DFT results

Crystal; Space group; Case; Theory; Remark; Result
attack by H2O2, with retention of its O–O bond, that ruptures the Ge–O bond of a Ge(OGeH3)(OH)2-OGeH3 cluster representing GeO2 in aqueous medium; -; 3 additional explicit H₂O, etchant at 1 mol L⁻¹, associative reaction path; LC-ωPBE-D3(BJ)/SMD//B3LYP-D4; "this method missed its lab check; a lower path may exist"; "activation free energy at 25 °C (largest rise from the reactants or any earlier minimum) 78.9 kJ mol⁻¹; lg(k/s⁻¹) per bond from Eyring theory at 25 °C and c(etchant) = 1 mol/L -1.0"
subsurface oxygen occupying an interstitial position in Cu(111); -; least tightly bound of 3 adsorbed O per cell (5.9 per nm²), incorporated at its most favorable site up to 2.15 Å into the slab, with the others kept on the surface; BEEF-vdW on rescaled rev-vdW-DF2 geometries; "the same calculation in rev-vdW-DF2 missed its lab check on pure metals; a host atom moved far off its site"; energy with respect to surface-adsorbed O 0.81 eV
gaseous SiOF(OH)⁺; -; doublet, cation of: fluoro(hydroxo)oxosilicon; ωB97X-D3(BJ); -; "Hirshfeld atomic spin population of fluorine 0.01; Hirshfeld spin population on the hydroxo ligand 0.01"
rhombohedral indium gallium zinc oxide; #160; N at the O position (N(O)), lattice site of multiplicity 3 and Wyckoff letter a, bonded to 3 Ga, bond lengths averaging 1.91 Å; DD-RSH-CAM; "not converged with the cell's size; the host's gap may be too wide; this method missed its lab check"; "(+1/0) thermodynamic transition level above the valence band edge 1.05 eV; donor ionization energy (+1/0) 3.42 eV"
α-quartz silica; #154; Ir interstitial defect (Ir(i)), ground-state structure at each charge state q; DFT (r2SCAN); not checked against measurements; "relaxation volume in charge state +2 with the Fermi level at the valence band maximum 11.5 Å^3; Ω_rel for q = +2 with E_F at the conduction-band minimum 41.3 Å^3"
indium gallium oxide (amorphous, 1 In per 1 Ga); -; "Ga atom (with a share of the trapped electrons; neighbours O at 1.84, 1.94, 2.04 and 2.12 Å; nearest metal In at 2.76 Å; 1.73 Å from the defect) at an O vacancy (charge 0; the missing O was bonded to 3 In and 1 Ga; nearest metals Ga at 1.7 Å, In at 2.0 Å, In at 2.5 Å, In at 2.7 Å and In at 3.2 Å)"; DFT (r2SCAN); "not checked against measurements; a learned potential made the glass; it may ionize in a larger cell; with the core hole its sign may differ"; "ΔE_B(Ga 1s, initial state) with respect to the pristine-film Ga average -0.04 eV; change in the atom's initial-state Ga 1s binding energy on introducing the defect 0.16 eV"
amorphous Al2O3 surface bearing 7.2 OH groups per nm²; -; reaction O-H* + Ru(EtCp)(NC4H4) → O-Ru(EtCp)* + pyrrole (Ru(EtCp)(NC4H4) = (ethylcyclopentadienyl)(pyrrolyl)ruthenium), supercell area of 1.11 nm²; r²SCAN+rVV10; "one patch of a glass that a learned potential made; the slab has a lower form"; d_Ru-O (new bond, product state) 2.14 Å
Re at the coincidence interface of Cu(111) with β-Si3N4(0001); -; one solute atom per 0.50 nm², matched at 9:1 surface cells, rotated by 0°, Si3N4 strained by -0.3% and -0.3%; RPBE; "the same calculation in r2SCAN missed its lab check; an idealized interface, with no sites tried inside the Si3N4; the conductor would break within itself first; the fracture surfaces are metastable; includes a transfer of charge that parted faces wouldn't have"; solute-induced change in the work of separation per solute atom in the Rice-Wang model, solute on the Si3N4 side after fracture (negative = embrittling) 1.06 eV
4H-silicon carbide; -; Al(i) diffusion, path: the lowest for long-range travel within one plane, charge +3; DFT-PBEsol; not checked against measurements; "lowest principal value of the elastic dipole difference, saddle point minus orientation-averaged ground state (positive = expansive) -6.3 eV; second-largest eigenvalue of the migration dipole tensor P_sad − ⟨P_gs⟩, ground state averaged over its orientations, positive sign for dilation 0.3 eV; highest principal value of the activation elastic dipole tensor (saddle point minus orientation-averaged ground state, positive for expansion) 11.5 eV"
AuAl2; Fm-3m; Cl trapped at a vacancy of Au, Cl next to 8 Al; RPBE on rescaled r²SCAN geometries; "not checked against measurements; it has a very soft mode at the vacancy, so its vibrations are rough"; trapping energy of interstitial chlorine at the vacancy (positive if trapping is favourable, including r2SCAN zero-point energy) 2.34 eV
monoclinic HZO; #7; H–Al defect pair (H(i)–Al(Zr)), polar orthorhombic phase, Hf and Zr in alternate (001) planes, charge -2, C1 symmetry, local vibrational mode: the highest of 3; RPBE at r²SCAN's lattice; -; ω_harm (96-site cell, 1 k-point) 1494 cm-1
a free-standing (101) film of 3 cation layers cut from tetragonal (P42/nmc) HfO2; -; indexed on a 3.6 × 3.6 × 5.2 Å cell, with 4 H2O taken up on each face per 45 Å² cell; PBEsol on r²SCAN+rVV10 geometries; not checked against measurements; parent bulk phase energy with the monoclinic (P21/c) bulk set to zero 134.8 meV per cation